Calculated properties

compound & space group & case & theory & remark & result \\
\hline
C2Cl4N3As & Cmcm & - & rVV10 & - & E$_{form}$ -0.06 eV per atom \\
orthorhombic Ta$_{3}$HfBe$_{8}$ & Fmmm & - & DFT-r2SCAN & - & cell length a 6.067 angstrom; unit-cell edge length b 7.327 angstrom; cell length c 12.67 angstrom; ρ 9.357 g/cm^3; average nearest-neighbor distance 2.259 angstrom \\
27H-SiC & - & biaxial ε$_{∥}$ = +0.5%, (0001) plane & DFT-r2SCAN & - & elastic strain energy 0.993 meV atom⁻¹; ⟨σ$_{∥}$⟩ (tension positive) 3.054 GPa \\
monoclinic WCuS$_{4}$ & P2/c & pressurized to 4 GPa & DFT-r2SCAN & - & mean atomic volume 17.4 A^3/atom \\
tetragonal IrTi & - & uniaxial strain ∥ [001]: -2.4% & vdW-DF-cx & doubtful & elastic strain energy 6.180 meV atom⁻¹ \\
InAl2B2BiSb4 & Imm2 & +2.25% shear strain between [001] and [100] & DFT-PBEsol & - & calculated band-gap energy 0.00 eV \\
Hf1 S3 Se1 Ta1 & Cm, No. 8 & - & r2SCAN+D3(BJ) & - & mean atomic volume 21.4 A^3/atom \\
hexagonal Ni$_{4}$PtSr & P$\bar{6}$m2 & - & DFT-r2SCAN & doubtful & mean atomic volume 15.3 A^3/atom \\
orthorhombic Sn$_{3}$Cu$_{2}$AuPd$_{6}$ & Pmmm & - & SevenNet-0 (machine-learned potential) & - & E$_{form}$ -0.39 eV per atom \\
trigonal NiMn$_{2}$O$_{8}$ & P$\bar{3}$ & UUD spin structure & DFT-HSE06 & - & net spin moment 0.06 μ_B/atom \\
Ni7Ge2Si2 & P3m1 & at 6 GPa & DFT-PBEsol & - & mean atomic volume 11.3 A^3/atom \\
tetragonal Co$_{3}$MoTi$_{4}$ & P4/mmm & - & LAK & - & N(E) within ~0.2 eV of E$_{F}$ 0.916 states/eV per atom \\
PbPtO4 & I41md & - & DFT-PBEsol & doubtful: the gap is so narrow that the bands may be inverted & electron effective mass m* 0.37 mₑ \\
tetragonal Ir$_{2}$RuZr & P4/mmm & - & DFT (LDA) & doubtful: it includes the strain energy of another functional's geometry & E$_{form}$ -0.53 eV per atom \\
triclinic ZnCu$_{2}$SiS$_{2}$Se$_{2}$ & P1 & - & DFT-PBEsol & - & mean atomic volume 19.1 A^3/atom \\
trigonal B$_{2}$NP & P3m1 & - & PET-OMat-S (machine-learned potential) & doubtful: it includes the strain energy of another functional's geometry & E$_{form}$ 0.07 eV per atom \\
monoclinic Ga$_{3}$Ir$_{2}$Mg$_{2}$ & C2/m & biaxial ε$_{∥}$ = +1.2%, (001) plane & DFT-PBEsol & doubtful & elastic strain energy 1.859 meV atom⁻¹ \\
tetragonal FeLuNS & P4/mmm & - & DFT-PBEsol & not the ground state & bulk modulus 131 GPa \\
orthorhombic CdZrHfC & Amm2 & under +2.25% shear between [100] and [010] & vdW-DF-cx & - & calculated band-gap energy 0.00 eV \\
monoclinic GaAlCs$_{2}$S$_{4}$ & C2 & - & DFT (LDA) & - & mean atomic volume 31.5 A^3/atom \\
C5FeO5 & C2/c & at 4 GPa & mTASK & - & calculated direct band gap 4.558 eV \\
Ba2LaIrO6 & C2/m & - & N12 & - & net spin moment 0.20 μ_B/atom \\
trigonal Sn$_{3}$As$_{2}$Se$_{6}$ & P$\bar{3}$ & - & DFT-PBEsol & - & E$_{form}$ -0.22 eV per atom \\
rhombohedral Zn$_{3}$HgS$_{2}$Se$_{2}$ & R3m & - & Stillinger-Weber (force field) & - & Voigt–Reuss–Hill shear modulus 26.68 GPa; E$_{VRH}$ 71.46 GPa; C$_{11}$ 105.5 GPa; C$_{12}$ 54.61 GPa; C$_{13}$ 55.79 GPa; C$_{33}$ 126.0 GPa \\
Ir2Pt5Ge3Si5 & R3m & on the lattice of Co2Pt5Ge3Si5 & DFT-r2SCAN & - & calculated band-gap energy 0.00 eV \\
orthorhombic AgCu & Pmma & using the AgAu cell parameters & DFT-HSE06 & - & calculated band-gap energy 0.00 eV \\
RbTlLi2Cd2Te4 & C222 & - & MN12-SX & - & calculated band-gap energy 2.20 eV \\
AgNi3Al4 & P4/mmm & - & rev-vdW-DF2 & - & N(E) within ~0.2 eV of E$_{F}$ 0.333 states/eV per atom \\
rhombohedral Sn$_{3}$TeSe$_{5}$ & R3 & - & DFT (LDA) & doubtful: it relaxed to a cell whose proportions differ from the given one's by over 8% & mean atomic volume 25.2 A^3/atom \\
BiAgCs$_{2}$Br$_{6}$ double perovskite & - & biaxial ε$_{∥}$ = +2.4%, (001) plane & DFT-PBEsol & - & electron effective mass m* 0.28 mₑ \\
monoclinic CdCu$_{2}$SiS$_{3}$Se & Cm & - & DFT-r2SCAN & - & E$_{form}$ -0.60 eV per atom \\
trigonal SnTe$_{2}$ & P$\bar{3}$m1 & - & PET-OMAD-S (machine-learned potential) & without LO-TO splitting & ω$_{max}$(Γ) 172 1/cm \\